First-principles data

SiO2 on Si(001) under 1.5% biaxial tensile strain, Si atom (bonded to 3 Si at 2.35 to 2.52 Å; 2.1 Å from the defect's centre; 8.6 Å into the Si from the interface) at a Si vacancy (charge 0; 7.6 Å into the Si from the interface) in a stack by r2SCAN ΔSCF on HSE06 geometries (remark: atoms' shifts narrowly missed their lab check; one small model of the interface; the frozen core made Si's shifts 12% too large in test molecules) => BE(Si 2p) − mean BE(Si 2p inside defect-free Si) 0.13 eV
the gas-phase ligand exchange TiI4 + Ga(CH3)3 → Ti(CH3)I3 + Ga(CH3)2I by r2SCAN-D4//ωB97X-D3(BJ) (remark: not checked against measurements) => TS enthalpy at 298 K relative to separated reactants (singlet pathway, step 1 of 2) 13.6 kJ mol⁻¹
a-SiC:H with 42 at.% H (modeled as Si40C44H60), reaction Si-C + CH3OH → Si-OCH3 + H-C of one molecule with one Si-C bond, FS, typical bond of 1.86 Å, Si bonded to 1 H and 3 C, leaving C to 4 Si at 95°, 104° and 109° to it by r2SCAN+rVV10 (remark: the glass is a bond-switching model) => Bader atomic charge Q of the attacked silicon centre 2.85 e, leaving C Bader charge -1.93 e, net Bader charge on the reacting molecule's O -1.42 e, q_Bader(transferred H) -0.09 e
AP-stacked heterobilayer of GaSe-structured AlS over PtS2 with the AbC BaaB stacking sequence, site order bottom to top, uppercase = anion, coherently strained layers by r2SCAN+rVV10 (remark: not checked against measurements) => energy relative to AbC AccA stacking 1.38 meV per unit cell, vertical separation between the closest atomic planes of neighboring layers 3.149 Å, electrostatic potential jump from the vacuum below to the vacuum above 141.3 mV, interlayer shear mode of rigid layers 18.5 1/cm, interlayer breathing mode frequency in the rigid-layer approximation 33.9 1/cm, Δne transferred from the lower to the upper layer -3.59 ×10¹² cm⁻²
CaF2 [Fm-3m], interstitial N, in the lowest form on its migration path by r²SCAN (remark: a rival form or path lies close; not checked against measurements) => V_rel (q = -1, EF = VBM) 13.3 Å³, charge-state -1 relaxation volume, Fermi level pinned to the conduction band edge 2.5 Å³
the reactant complex of the gas-phase protolysis RuOF4 + HCOOH → RuO(HCOO)F3 + HF, singlet by ωB97X-D3(BJ) => Ru-F bond length (bond that breaks during the reaction) 1.95 Å, Mayer bond order (MBO) of the Ru–F bond cleaved during the reaction 0.63, H-O bond length (bond that breaks during the reaction) 1.02 Å, Mayer bond order (MBO) of the H–O bond cleaved during the reaction 0.83, ruthenium–oxygen distance for the bond that the reaction forms 2.13 Å, Mayer bond order of the new Ru–O bond made by the reaction 0.47
InGaZnO4 [P2/m], Si on Ga's site next to a vacancy of In, with its cations ordered, on the In site with 6 O neighbours at a mean 2.19 Å, net spin 1 μB at charge +1 and 2 μB at charge 0, in a metastable form at charge +1 and 0 by DD-r2SCAN (remark: the same atoms are lower as another defect; may be a broken-symmetry spin state; one charge is never the lowest (negative U)) => transition level ε(+1/0) measured from the VBM 0.53 eV, transition level ε(+1/0) measured down from the CBM 3.55 eV
(-111) HfF4, reaction Hf(acac)* + F* + Sn(acac)2(g) → Hf(acac)2* + SnF(acac)(g) at a top Hf atom (originally bonded to 6 F), A = 1.78 nm² per surface cell by ωB97M-V//r2SCAN+rVV10 (remark: not checked against measurements) => reaction energy of the ligand's uptake -0.72 eV
amorphous Ga-Zn mixed oxide with a molar Ga-to-Zn ratio of 1:2, O atom (bonded to 2 Ga and 1 Zn; 2.68 Å from the defect) at an O vacancy holding one H (charge -1; as H on metal; the missing O was bonded to 1 Ga and 3 Zn; nearest metals Ga at 1.7 Å, Zn at 1.9 Å, Zn at 2.1 Å, Zn at 2.3 Å and Ga at 3.5 Å) by LAK on r2SCAN geometries (remark: such values missed their lab check; a learned potential made the glass; metals trap two of the electrons, and in HSE06 such forms are almost never as stable as charge +1) => ¹⁷O quadrupolar coupling constant C_Q 5.05 MHz
W_i in amorphous Al3O3N, charge state 0, averaged over cells by r2SCAN+rVV10 on r2SCAN geometries (remark: not checked against measurements; a learned potential made the glass; charge or spin leaves the guest in some cells; an electronic state is unsure; a lower path may be missing) => barrier to diffuse 10 Å from its lowest-energy site 4.47 eV
MoP [P-6m2], free-standing 1.13 nm thick (11-20) film, 7 atomic layers, with 5.6 Cl atoms/nm² adsorbed in an ordered layer on the top face, 300 K, current along [1-100] by RPBE on rescaled r2SCAN geometries (remark: not checked against measurements; functionals differ widely on its moments; the adsorbed atoms are so close that they probably repel and overlap; for the clean film: very sensitive to the Fermi level) => ballistic conductance ratio G/G_clean (same crystallographic direction) 1.31
AlN(10-10), with one OH on each top Al and one H on each top N, surface O atom (bonded to 2 H and Al; donating an H bond to Cl, donating an H bond to O; level with the adsorbate-free surface's top heavy atom) beside intact adsorbed BCl3, coverage 1.08 per nm² by r2SCAN on r2SCAN+rVV10 geometries (remark: the surface is metastable, as it has a lower form; a bond of the surface opens) => Bader effective charge of oxygen in the ground state -1.47 e, Bader charge on O in the core-hole state, including the charge of the hole -0.89 e
HfAl2O5 with an amorphous structure, one H2 molecule, at one cell's bottleneck, in a ring of 3 Al, 2 Hf and 5 O atoms, centred 1.59 Å from the nearest atom of the undisturbed glass, closest contact H to O 1.93 Å by rev-vdW-DF2 on r2SCAN+rVV10 geometries (remark: not checked against measurements; a learned potential made the glass; bonds of the glass change; for the intact gas, which may also react with the glass) => activation energy of permeability (peak of the lowest-barrier path across the glass, gas-phase reference) 2.03 eV, diffusion barrier (highest point on the lowest-barrier path through the glass, relative to the lowest-energy site) 1.62 eV
monoclinic ZrO2 [P21/c], Nb on Zr's site next to a vacancy of O, charge -2, spin 1/2, on the O site with 4 Zr at a mean 2.21 Å, about C1 symmetry by r2SCAN on HSE06 geometries => total spin population on the Nb atoms 0.81 electrons, total spin population on the O atoms 0.20 electrons, total spin population on the Zr atoms -0.01 electrons
dissociative (e,2e) ionization of gas-phase TiF4(PH3) to PH3⁺ and neutral TiF4 by CCSD(T)//ωB97X-D3(BJ) (remark: not checked against measurements; some of this molecule's thresholds have a large triples correction) => 0 K thermochemical limit for the reaction 10.04 eV
gaseous Mo(EtCp)H2, name: (ethylcyclopentadienyl)dihydridomolybdenum by CCSD(T)//ωB97X-D3(BJ) (remark: not checked against measurements; a ground state's spin is unsure) => EA (adiabatic) 1.11 eV, anion vertical detachment energy 1.26 eV
monoclinic HfO2(010) between Mo(110) electrodes with 5.6 more O per nm², Mo atom (bonded to 1 H at 1.85 Å and 10 Mo at 2.60 to 3.18 Å; bonded to the added H; in the electrode's outer plane) at H on O's site (1.8 Å into the monoclinic HfO2(010) from the electrode's outer plane) in a stack by r²SCAN (remark: one small model of the interface) => Bader atomic charge QB(Mo) in the electronic ground state 0.10 e
cubic InP [F-43m], In-site Cd at the 30° P-core Shockley partial, Burgers vector 1/6⟨112⟩, line along ⟨110⟩, glide plane (111), core structure: glide set, with its core atoms paired along the line, one defect per 16.7 Å of line by r²SCAN => shortest interatomic distance from Cd in the bulk crystal (charge state -1) 2.56 Å, q_Löwdin(Cd), bulk, defect charge -1 1.30 e
amorphous In-Zn mixed oxide with a molar In-to-Zn ratio of 1:5, O atom (of a hydroxyl; neighbours Zn at 1.94 Å (which has 4 O), Zn at 1.97 Å (4 O), Zn at 2.40 Å (4 O); H at 1.014 Å; 1.01 Å from the defect) at interstitial H (charge +1; as a hydroxyl; nearest metals Zn at 2.3 Å, Zn at 2.4 Å, Zn at 2.5 Å, Zn at 2.6 Å and Zn at 3.1 Å) by r2SCAN ΔSCF (remark: a learned potential made the glass; without the cell's charged background, about 0.2 eV higher per unit of positive charge) => O 1s BE shift vs. mean O BE of the defect-free film 1.19 eV
amorphous mixed oxide of indium, gallium and zinc in the atomic proportions 2:1:3, In atom (bonded to 4 O and 1 H; to 4 O without the defect; 1.96 Å from the defect) at interstitial H (charge -1; as H on metal; nearest metals In at 1.9 Å, In at 2.0 Å, In at 3.0 Å, Zn at 3.5 Å and Zn at 3.6 Å) by LAK on r2SCAN geometries (remark: such values missed their lab check, which had only other elements; a learned potential made the glass; usually not the lowest form at this charge; includes a lasting rearrangement of the glass) => ¹¹⁵In quadrupole coupling C_Q (eQV_zz/h) -174 MHz
Ni at the coincidence interface of Rh(111) with two sheets of graphene, substituting on the most compressed Rh site, one solute atom per 0.81 nm², matched at 13:16 surface cells, rotated by 13.9°, graphene strained by -1.6% and -1.6% by r2SCAN+rVV10 (remark: not checked against measurements; an idealized interface, with no sites tried inside the graphene) => solute binding energy relative to a substitutional site in bulk Rh, negative if bound -0.22 eV
amorphous In-Zn mixed oxide with a molar In-to-Zn ratio of 2:1, O atom (bonded to 1 In and 3 Zn; 2.92 Å from the defect) at an O vacancy holding two H (charge +2; as one H on metal and a hydroxyl; the missing O was bonded to 2 In and 2 Zn; nearest metals Zn at 2.2 Å, In at 2.2 Å, Zn at 2.3 Å, In at 2.6 Å and In at 2.9 Å) by HSE06 on r2SCAN geometries (remark: such values missed their lab check; a learned potential made the glass; includes a lasting rearrangement of the glass) => ¹⁷O quadrupolar coupling constant C_Q 4.05 MHz
clean c-TaN(100) with a distorted structure, O atom (bonded to Mo, and to Ta of the surface) of intact adsorbed MoOCl4, θ = 0.65 nm⁻² by r2SCAN ΔSCF on r2SCAN+rVV10 geometries (remark: not checked against measurements; the thin slab distorts; the surface is metastable, as it has a lower form; partly dissociated, with a bond stretched by over 18%; the slab is probably too thin, so it may be 0.4 eV off; at best metastable, as a reacted form is lower) => O 1s binding energy shift relative to O bonded to Mo in gas-phase MoOCl4 (work function of the adsorbate-free surface added) -6.10 eV, O 1s BE shift, initial-state part (adsorbate-free surface WF added, reference: O bonded to Mo in gas-phase MoOCl4) -3.74 eV, electronic relaxation part of the work-function-corrected oxygen 1s XPS shift vs. O attached to Mo in MoOCl4 vapour (Φ of the adsorbate-free surface added) -2.36 eV
bare GaN(10-10), C atom (in CHO2; bonded to H and 2 O) of reacted HCOOH (split into CHO2 (on Ga) and H (on N)), coverage 1.01 per nm² by HSE06 ΔSCF on r2SCAN+rVV10 geometries (remark: not checked against measurements; other products may be lower; less sure, as electrons probably drifted into a level that the hole pulls down) => ΔEb(C 1s) relative to the C site with bonds to H and 2 O in an isolated HCOOH molecule -1.98 eV